* rutile (TiO2), point defect Ru_Ti, charge +2, spin 1, about C2 symmetry, nucleus: O with 1 Ru at 1.93 Å and 2 Ti at 1.98 to 2.03 Å, 1.93 Å from the atom with the most spin, mean of 2 alike: PBEsol on HSE06 geometries ¹⁷O hyperfine coupling (A_xx + A_yy + A_zz)/3 -2.09 MHz, anisotropic ¹⁷O hyperfine coupling constant b (A∥ = a + 2b) -6.30 MHz, e²qQ/h for ¹⁷O -3.25 MHz, net spin within the atom's Voronoi cell 0.156 electrons
* cubic Y2O3 [Ia-3], Vac_Y-Hf_Y, charge -1, spin 1/2, on the Y site with 6 O at a mean 2.28 Å and the Y site with 6 O at a mean 2.28 Å, about C1 symmetry, nucleus: O with 4 Y at 2.27 to 2.37 Å, 2.76 Å from the atom with the most spin: hybrid DFT (HSE06) (remark: this charge is never the stable one) ¹⁷O hyperfine coupling (A_xx + A_yy + A_zz)/3 -6.18 MHz, anisotropic ¹⁷O hyperfine coupling constant b (A∥ = a + 2b) -7.52 MHz, e²qQ/h for ¹⁷O -0.56 MHz, electric field gradient asymmetry parameter 0.56, net spin within the atom's Voronoi cell 0.041 electrons, integrated s spin density inside the atomic PAW sphere 0.001 electrons
* monoclinic ZrO2, point defect Ga_Zr, charge +1, spin 1, about C1 symmetry, nucleus: O with 2 Zr at 2.06 to 2.11 Å and 1 O at 2.32 Å, 3.04 Å from the atom with the most spin: r2SCAN on HSE06 geometries (remark: a lower, rearranged state exists; in a test radical the isotropic part was over 25% off the all-electron value) ¹⁷O hyperfine coupling (A_xx + A_yy + A_zz)/3 -40.4 MHz, anisotropic ¹⁷O hyperfine coupling constant b (A∥ = a + 2b) -49.5 MHz
* monoclinic HfO2 [P2_1/c], In_Hf-F_O, charge -1, spin 1/2, on the O site with 3 Hf at a mean 2.08 Å, about C1 symmetry, nucleus: O with 3 Hf at 2.07 to 2.19 Å and 1 In at 2.41 Å, 2.41 Å from the atom with the most spin: hybrid DFT (HSE06) (remark: this charge is never the stable one) ¹⁷O hyperfine coupling (A_xx + A_yy + A_zz)/3 -77.8 MHz, anisotropic ¹⁷O hyperfine coupling constant b (A∥ = a + 2b) -3.42 MHz, e²qQ/h for ¹⁷O -0.96 MHz, electric field gradient asymmetry parameter 0.17, net spin within the atom's Voronoi cell 0.053 electrons, integrated s spin density inside the atomic PAW sphere 0.008 electrons
* α-quartz SiO2 [P3_221], S_O-Ge_Si, charge +1, spin 1/2, about C1 symmetry, nucleus: O with 1 Si at 1.63 Å and 1 Ge at 1.72 Å, 3.0 Å from the atom with the most spin: r2SCAN on HSE06 geometries (remark: in a test radical the isotropic part was over 25% off the all-electron value) ¹⁷O hyperfine coupling (A_xx + A_yy + A_zz)/3 -6.64 MHz, anisotropic ¹⁷O hyperfine coupling constant b (A∥ = a + 2b) -5.95 MHz
* ZrHfO4 [Pc], La_Zr-La_Zr, polar orthorhombic phase, Hf and Zr in alternate (001) planes, charge -1, spin 1/2, about C1 symmetry, nucleus: O with 2 Hf at 2.08 to 2.13 Å and 2 La at 2.30 to 2.39 Å, 4.59 Å from the atom with the most spin: PBEsol on HSE06 geometries (remark: this charge is never the stable one) ¹⁷O hyperfine coupling (A_xx + A_yy + A_zz)/3 -3.81 MHz, anisotropic ¹⁷O hyperfine coupling constant b (A∥ = a + 2b) -5.31 MHz, e²qQ/h for ¹⁷O -1.65 MHz, net spin within the atom's Voronoi cell 0.033 electrons
* alpha-Al2O3 [R-3c], point defect Ir_Al, charge +2, spin 1, about C1 symmetry, nucleus: O with 3 Al at 1.88 to 2.04 Å and 1 Ir at 1.95 Å, 1.95 Å from the atom with the most spin: hybrid DFT (HSE06) ¹⁷O hyperfine coupling (A_xx + A_yy + A_zz)/3 -4.05 MHz, anisotropic ¹⁷O hyperfine coupling constant b (A∥ = a + 2b) -7.41 MHz, net spin within the atom's Voronoi cell 0.080 electrons, integrated s spin density inside the atomic PAW sphere 0.001 electrons, net p-electron spin within the atom's projector augmented-wave sphere 0.061 electrons
* B1 MgO, Vac_Mg-Li_Mg, charge -1, spin 1, about C2v symmetry, nucleus: O with 5 Mg at 2.02 to 2.07 Å, 3.06 Å from the atom with the most spin, mean of 2 alike: DD-PBE0 on HSE06 geometries ¹⁷O hyperfine coupling (A_xx + A_yy + A_zz)/3 -4.02 MHz, anisotropic ¹⁷O hyperfine coupling constant b (A∥ = a + 2b) -3.45 MHz, e²qQ/h for ¹⁷O 0.87 MHz, net spin within the atom's Voronoi cell 0.043 electrons
* hafnon (HfSiO4), Y_Hf-Ti_Hf, charge 0, spin 1/2, about C1 symmetry, nucleus: O with 1 Si at 1.67 Å, 1 Ti at 2.04 Å and 1 Hf at 2.69 Å, 2.21 Å from the atom with the most spin: PBEsol on HSE06 geometries ¹⁷O hyperfine coupling (A_xx + A_yy + A_zz)/3 -38.5 MHz, anisotropic ¹⁷O hyperfine coupling constant b (A∥ = a + 2b) -54.7 MHz, e²qQ/h for ¹⁷O 5.98 MHz, net spin within the atom's Voronoi cell 0.352 electrons
* 2H-AlN, O_N-B_Al, charge 0, spin 1/2, about Cs symmetry, nucleus: O with 3 Al at 1.82 to 1.83 Å, part of the defect, 2.96 Å from the atom with the most spin: hybrid DFT (HSE06) ¹⁷O hyperfine coupling (A_xx + A_yy + A_zz)/3 -0.31 MHz, anisotropic ¹⁷O hyperfine coupling constant b (A∥ = a + 2b) -0.24 MHz, e²qQ/h for ¹⁷O 3.32 MHz, electric field gradient asymmetry parameter 0.02, net spin within the atom's Voronoi cell 0.002 electrons
* alpha-quartz GeO2, Y_Ge-N_O, charge +1, spin 1/2, about C1 symmetry, nucleus: O with 1 N at 1.33 Å and 1 Ge at 1.84 Å, 1.33 Å from the atom with the most spin: r2SCAN on HSE06 geometries (remark: a lower, rearranged state exists; in a test radical the isotropic part was over 25% off the all-electron value) ¹⁷O hyperfine coupling (A_xx + A_yy + A_zz)/3 -43.8 MHz, anisotropic ¹⁷O hyperfine coupling constant b (A∥ = a + 2b) -48.7 MHz
* zircon-type ZrSiO4, point defect P_Si, charge -2, spin 1/2, about C1 symmetry, nucleus: O with 1 Si at 1.67 Å and 2 Zr at 2.12 to 2.14 Å, 2.72 Å from the atom with the most spin: PBEsol on HSE06 geometries (remark: this charge is never the stable one) ¹⁷O hyperfine coupling (A_xx + A_yy + A_zz)/3 -15.1 MHz, anisotropic ¹⁷O hyperfine coupling constant b (A∥ = a + 2b) -1.53 MHz, e²qQ/h for ¹⁷O -2.16 MHz, net spin within the atom's Voronoi cell 0.012 electrons
* A-La2O3, O_i-Zr_La, charge +2, spin 1/2, about C1 symmetry, nucleus: O with 1 O at 1.33 Å and 4 La at 2.60 to 2.82 Å, 1.33 Å from the atom with the most spin: PBEsol on HSE06 geometries ¹⁷O hyperfine coupling (A_xx + A_yy + A_zz)/3 -12.8 MHz, anisotropic ¹⁷O hyperfine coupling constant b (A∥ = a + 2b) -49.3 MHz, e²qQ/h for ¹⁷O -14.8 MHz, net spin within the atom's Voronoi cell 0.287 electrons
* BN [F-43m], Vac_N-O_N, charge +1, spin 1/2, about Cs symmetry, nucleus: O with 3 B at 1.54 to 1.55 Å, part of the defect, 2.27 Å from the atom with the most spin: hybrid DFT (HSE06) (remark: this charge is never the stable one) ¹⁷O hyperfine coupling (A_xx + A_yy + A_zz)/3 -35.7 MHz, anisotropic ¹⁷O hyperfine coupling constant b (A∥ = a + 2b) -4.92 MHz, e²qQ/h for ¹⁷O 6.72 MHz, electric field gradient asymmetry parameter 0.02, net spin within the atom's Voronoi cell 0.034 electrons, integrated s spin density inside the atomic PAW sphere 0.004 electrons
* rutile SnO2 [P42/mnm], Cu on Sn's site, charge 0, spin 3/2, about C2v symmetry, nucleus: O with 1 Cu at 2.01 Å and 2 Sn at 2.05 Å, 2.01 Å from the atom with the most spin, mean of 4 alike: PBEsol on HSE06 geometries (remark: the ground state is unsure) ¹⁷O hyperfine coupling (A_xx + A_yy + A_zz)/3 -18.3 MHz, anisotropic ¹⁷O hyperfine coupling constant b (A∥ = a + 2b) -6.70 MHz, e²qQ/h for ¹⁷O 6.32 MHz, net spin within the atom's Voronoi cell 0.210 electrons
* zincite (ZnO), point defect Ru_Zn, charge 0, spin 2, about Cs symmetry, nucleus: O with 4 Zn at 1.96 to 1.98 Å, 5.0 Å from the atom with the most spin, mean of 4 alike: hybrid DFT (HSE06) ¹⁷O hyperfine coupling (A_xx + A_yy + A_zz)/3 -0.78 MHz, anisotropic ¹⁷O hyperfine coupling constant b (A∥ = a + 2b) -0.16 MHz, net spin within the atom's Voronoi cell 0.002 electrons, net p-electron spin within the atom's projector augmented-wave sphere 0.002 electrons